Computed values

- WSe2(0001) (P6_3/mmc) on top of RbTmO2(0001) (R-3m): r2SCAN+rVV10 work of separation 0.322 J/m², shortest distance across 3.74 Å, interface dipole 2.53 eV
- KCl(100) (Fm-3m) on top of YNiSb(110) (F-43m), coincidence cell 3: r2SCAN+rVV10 work of separation 0.530 J/m², shortest distance across 2.83 Å, interface dipole -1.43 eV